Calculated properties

[r²SCAN] amorphous indium zinc oxide with an atomic In:Zn ratio of 5:1, O atom (bonded to 3 In; 3.88 Å from the defect) at an O vacancy holding one H (charge -1; as H on metal; the missing O was bonded to 4 In; nearest metals In at 2.0 Å, In at 2.2 Å, In at 2.3 Å, In at 2.4 Å and Zn at 3.3 Å) (remark: not checked against measurements; a learned potential made the glass; it may ionize in a larger cell; metals trap two of the electrons, and in HSE06 such forms are almost never as stable as charge +1; without the cell's charged background, about 0.2 eV higher per unit of positive charge; with the core hole its sign may differ): initial-state O 1s binding energy relative to the average for oxygen in the defect-free film = -0.29 eV, O 1s binding energy shift without final-state effects, relative to the same atom in the absence of the defect = 0.11 eV
[transition-state theory on RPBE with r2SCAN+rVV10's prefactor] a single Zr adatom on Ir(100) (remark: the same calculation in r2SCAN+rVV10 missed its lab check on barriers; the prefactor is assumed, and may be tenfold off): site-exchange rate per path with a top-layer atom, 25 °C = 3.1e-13 s⁻¹, site-exchange rate per path with a top-layer atom, 100 °C = 3.2e-08 s⁻¹, site-exchange rate per path with a top-layer atom, 250 °C = 0.016 s⁻¹, site-exchange rate per path with a top-layer atom, 400 °C = 24 s⁻¹
[PBEsol on HSE06 geometries] gallium mononitride (GaN), Mn_Ga-Nᵢ associate, charge -1, spin 2, about Cs symmetry, nucleus: Mn with 5 N at 1.92 to 2.12 Å, part of the defect and with the most spin: spin-up minus spin-down electron count in the atom's Voronoi cell = 3.606 electrons
[HISS] diamond cubic Si (space group Fd-3m), C on Si's site next to interstitial Cl, net spin 1 μB at charge 0 and 0 μB at charge -1, in a metastable form at charge 0 (remark: it has rearranged away from the named sites; such values missed their lab check): relaxation energy in charge state 0, from the equilibrium geometry of charge state -1 = 0.25 eV, Huang–Rhys factor in charge state 0, starting from the geometry of charge state -1 = 15, energy of the effective phonon mode at charge 0, 1D configuration coordinate for the 0/-1 transition = 16 meV, relaxation energy in charge state -1, from the equilibrium geometry of charge state 0 = 0.29 eV, Huang–Rhys factor in charge state -1, starting from the geometry of charge state 0 = 16, energy of the effective phonon mode at charge -1, 1D configuration coordinate for the 0/-1 transition = 19 meV